Simulation summary

Calculations on interstitial Cl in PtAl2 in Fm-3m with RPBE (remark: not checked against measurements; a host atom left its site as it relaxed) yield an E_f − E_f,min for Cl sites, Pt-rich limit bounded by zero native defect formation energy of 1.55 eV, an E_f − E_f,min for Cl sites, Al-rich limit bounded by zero native defect formation energy of 2.95 eV and a ΔEf relative to the most stable Cl site (midpoint chemical potentials) of 2.25 eV.

With harmonic transition-state theory on RPBE//rev-vdW-DF2, we obtain for the reaction SiCl3F* → SiCl3* + F* on Si-terminated NbSi2(10-12) (remark: the saddle is mainly another motion than the bond's breaking) a log₁₀(k_−1/s⁻¹), reverse step, per site with θ = 1 for each reacting adsorbate, T = 300 °C of 4.5 and a log10 of the fraction of gas-phase collisions with the surface that lead to reaction at 300 °C of -13.8.

Calculations on an extra Sc atom in amorphous Al2O3 (charge +3, mean over cells' lowest sites) with r²SCAN (remark: a learned potential made the glass) yield a Bader partial charge of scandium of 2.12 e and a total spin magnetic moment of 0 μB.

With non-spin-polarized r²SCAN+rVV10//rev-vdW-DF2, we obtain for the reaction CH3CH2C* → CH3CHC* + H* on tetragonal MoSi2(112) (remark: the same calculation in rev-vdW-DF2 missed its lab check; these minima needn't be the lowest) an intrinsic forward barrier from the minimum immediately before the transition state of 1.218 eV and a reverse activation energy relative to the adjacent product-side local minimum of 1.151 eV.

Calculations on CrB-type VB in Cmcm with PBEsol + Boltzmann transport (remark: the same calculation in r2SCAN missed its lab check) yield an electron-phonon resistivity at 295 K along [100] of 11.7 μΩ cm, a phonon-limited electrical resistivity along b at 295 K of 7.73 μΩ cm, a phonon-limited electrical resistivity along c at 295 K of 7.90 μΩ cm and an orientationally averaged phonon-limited resistivity at 295 K of 8.79 μΩ cm.

With CCSD(T)//ωB97X-D3(BJ), we obtain for the SnCl₂⁺ + AsH₃ + 2e⁻ channel in electron ionization of gas-phase SnCl₂(AsH₃) (remark: not checked against measurements) a thermochemical threshold at 0 K of 10.31 eV.

Calculations on a surface Ti atom (bonded to 5 N, and to I of the adsorbate; 0.1 Å below the adsorbate-free surface's top heavy atom) beside intact adsorbed EtI on clean TiN(100) slab (surface concentration Γ = 0.86 nm⁻²) with r²SCAN on r²SCAN+rVV10 geometries yield a Q_Bader of Ti (ground state) of 1.81 e and a final-state partial charge on Ti from Bader analysis, including the charge of the core hole of 1.43 e.

With r²SCAN, we obtain for Cl solute at the CSL-matched Rh(111)‖Ti(0001) interface (substituting on the most open Rh site, one solute atom per 1.00 nm², matched at 16:13 surface cells, rotated by 13.9°, Ti strained by 1.6% and 1.6%) (remark: not checked against measurements; an idealized interface, with no sites tried inside the Ti; a lower, rearranged form isn't counted) a dopant or impurity segregation energy, bulk Rh substitutional site as zero (negative if trapped) of -0.81 eV.

Calculations on the reaction SiFI₂(a) → SiFI(a) + I(a) on RhSi(011) in the MnP structure with Si termination (axes b < a < c) with rev-vdW-DF2 (remark: this method missed its lab check; no saddle was found on the path) yield an activation energy along the proposed path, from the adsorbed reactant of 0.00 eV.

With HSE06 on r²SCAN geometries, we obtain for a Zn atom (bonded to 3 O; to 4 O without the defect; 2.38 Å from the defect) at an O vacancy (charge +2; the missing O was bonded to 2 Ga and 2 Zn; nearest metals Zn at 2.4 Å, Ga at 2.4 Å, Zn at 2.5 Å, Ga at 3.0 Å and Zn at 3.1 Å) in non-crystalline In–Ga–Zn oxide with [In]:[Ga]:[Zn] = 1:3:6 (remark: such values missed their lab check; a learned potential made the glass) a C_Q(⁶⁷Zn) of 62.0 MHz.

Calculations on a free pair of neutral silicon and xenon atoms (lowest-energy state found, ratio of the interatomic potential to the unscreened nuclear repulsion) with scalar-relativistic r²SCAN (remark: not checked against measurements) yield a screening function χ at an internuclear separation of 1.2 Å of 0.00802, a screening function χ at an internuclear separation of 1.3 Å of 0.00615, a screening function χ at an internuclear separation of 1.4 Å of 0.00465, a screening function χ at an internuclear separation of 1.5 Å of 0.00346, a screening function χ at an internuclear separation of 1.6 Å of 0.00254 and a screening function χ at an internuclear separation of 1.8 Å of 0.00132.

Calculations on the reaction NH2* → NH* + H* on Si-terminated Mo3Si(110) with harmonic transition-state theory on rev-vdW-DF2 (remark: this method missed its lab check on barriers) yield a log₁₀ of the forward rate constant kf (s⁻¹) at 200 °C of -0.5, a log₁₀ of the forward rate constant kf (s⁻¹) at 300 °C of 1.8, a log₁₀ of the forward rate constant kf (s⁻¹) at 400 °C of 3.5 and a log₁₀(k_−1/s⁻¹), reverse step, per site with θ = 1 for each reacting adsorbate, T = 300 °C of 4.5.